Computed values

Compound  Functional  Remark  Result
TiCoSb (110) on a CuGaSe2 (101) substrate  r2SCAN+rVV10  -  work of separation (WoS) 1.35 J m⁻²; d_min (film–substrate) 2.28 angstrom; interface dipole -0.52 eV
RuAl (111) on a Ge2As2Te5 (0001) substrate  r2SCAN+rVV10  this method failed a lab check: work of separation  work of separation (WoS) 2.93 J m⁻²
Hf3Ge2 (100) on a Cu3Au (110) substrate  r2SCAN+rVV10  -  work of separation (WoS) 3.28 J m⁻²; d_min (film–substrate) 2.55 angstrom; CPD -1.37 eV
δ-NbN (100) on a CoAl (100) substrate  r2SCAN+rVV10  -  work of separation (WoS) 4.09 J m⁻²; d_min (film–substrate) 1.95 angstrom; CPD -1.26 eV
CaZrO3 (100) on a Sr2B2O5 (001) substrate  r2SCAN+rVV10  -  work of separation (WoS) 1.46 J m⁻²; d_min (film–substrate) 2.23 angstrom; interface dipole 1.89 eV
Ni2In3 (01-11) on a GaGeTe (0001) substrate  r2SCAN+rVV10  this method failed a lab check: work of separation  work of separation (WoS) 0.44 J m⁻²
Pt6Si5 (001) on an InSe (0001) [P-6m2] substrate  r2SCAN+rVV10  this method failed a lab check: work of separation  work of separation (WoS) 0.59 J m⁻²
TaAs2 (20-1) on a CdSiAs2 (110) substrate  r2SCAN+rVV10  this method failed a lab check: work of separation  work of separation (WoS) 1.24 J m⁻²
Nb3S4 (10-10) on a cubic SrZrO3 (110) substrate  r2SCAN+rVV10  this method failed a lab check: work of separation  work of separation (WoS) 1.24 J m⁻²
ZrO2-terminated BaZrO3 (001) (cubic perovskite type)/Pt (001) interface  r2SCAN+rVV10  this method failed a lab check: a work of adhesion's change between two substrates  interfacial cleavage energy 1.60 J m⁻²; work of adhesion W_ad (at most 2γ_metal) 1.60 J m⁻²; Young's contact angle 111 deg
MgCl2 (0001) on a GaAs (110) substrate  r2SCAN+rVV10  -  work of separation (WoS) 0.15 J m⁻²; d_min (film–substrate) 3.49 angstrom; interface dipole -0.05 eV
LaSe (100) on a Ca3PN (100) substrate  r2SCAN+rVV10  this method failed a lab check: work of separation  work of separation (WoS) 1.04 J m⁻²
InGaAs2 (112) [zincblende (110)] on a ZnSnAs2 (110) substrate, coincidence cell 2  r2SCAN+rVV10  -  interfacial separation energy per unit area 1.53 J m⁻²; closest approach of atoms across the junction 2.44 angstrom; interface dipole -0.08 eV
Bi2Se3O10 (110) on a Se (10-10) substrate  r2SCAN+rVV10  -  work of separation (WoS) 0.19 J m⁻²; d_min (film–substrate) 2.86 angstrom; interface dipole 0.27 eV
Sm (0001) on a GaSb (110) substrate  r2SCAN+rVV10  this method failed a lab check: work of separation  work of separation (WoS) 2.04 J m⁻²
Ti (10-11) on an AgInSe2 (103) substrate  r2SCAN+rVV10  this method failed a lab check: work of separation  work of separation (WoS) 3.19 J m⁻²
Zr (10-10) on a Cu2MgSiSe4 (110) substrate  r2SCAN+rVV10  this method failed a lab check: work of separation  work of separation (WoS) 2.25 J m⁻²
Ti2GaN (0001) on a NiSi (111) substrate  r2SCAN+rVV10  -  work of separation (WoS) 4.46 J m⁻²; d_min (film–substrate) 2.31 angstrom; CPD 0.12 eV
LaCuOSe (100) on a ZnTe (110) substrate  r2SCAN+rVV10  -  work of separation (WoS) 0.45 J m⁻²; d_min (film–substrate) 2.53 angstrom; interface dipole -0.77 eV
Ta2C (01-11) on a cubic GeTe (100) substrate  r2SCAN+rVV10  this method failed a lab check: work of separation  work of separation (WoS) 2.07 J m⁻²
PbSe (110) on a ZrSiO4 (100) substrate  r2SCAN+rVV10  -  work of separation (WoS) 0.90 J m⁻²; d_min (film–substrate) 2.34 angstrom; interface dipole -0.56 eV
Cmc21 Bi2SiO5(110) on Pnma La2TiO5(001)  r2SCAN+rVV10  -  work of separation (WoS) 1.64 J m⁻²; d_min (film–substrate) 1.96 angstrom; interface dipole 0.45 eV
Ta3Al2C (110) on a ZnSe (110) substrate  r2SCAN+rVV10  this method failed a lab check: work of separation  work of separation (WoS) 1.67 J m⁻²
LaCuOSe (100) on an In6S7 (001) substrate  r2SCAN+rVV10  -  work of separation (WoS) 0.93 J m⁻²; d_min (film–substrate) 2.50 angstrom; interface dipole -1.12 eV
Ta2Se3 (10-1) on a rhombohedral InSe (0001) substrate  r2SCAN+rVV10  this method failed a lab check: work of separation  work of separation (WoS) 0.29 J m⁻²
Sr(111) on TaN-ended Ta2N(11−21) (ε-Fe2N structure)  r2SCAN+rVV10  -  interfacial cleavage energy 1.75 J m⁻²; Young's contact angle 0 deg; interlayer distance at the interface 2.71 angstrom
SrPd5 (10-10) on a bcc W (110) substrate  r2SCAN+rVV10  -  work of separation (WoS) 4.54 J m⁻²; d_min (film–substrate) 2.55 angstrom; CPD 0.39 eV
Nb4N5 (001) on a HgCdTe2 (100) [zincblende (110)] substrate  r2SCAN+rVV10  this method failed a lab check: work of separation  work of separation (WoS) 0.61 J m⁻²
LaRu2 (111) on a Lu2Si2O7 (110) substrate  r2SCAN+rVV10  this method failed a lab check: work of separation  work of separation (WoS) 1.21 J m⁻²
P-421m BaSe3(101) on C2/c Bi2Se3O10(100)  r2SCAN+rVV10  -  work of separation (WoS) 0.46 J m⁻²; d_min (film–substrate) 2.85 angstrom; interface dipole -0.19 eV
P4/nmm TaMoN(001) on Pbam Ti9Se2(010)  r2SCAN+rVV10  -  work of separation (WoS) 2.14 J m⁻²; d_min (film–substrate) 2.13 angstrom; CPD -1.35 eV
Nb(110) on KTaO3(110) (cubic perovskite structure)  r2SCAN+rVV10  this method failed a lab check: a work of adhesion's change between two substrates  interfacial cleavage energy 1.91 J m⁻²; work of adhesion W_ad (at most 2γ_metal) 1.91 J m⁻²; Young's contact angle 103 deg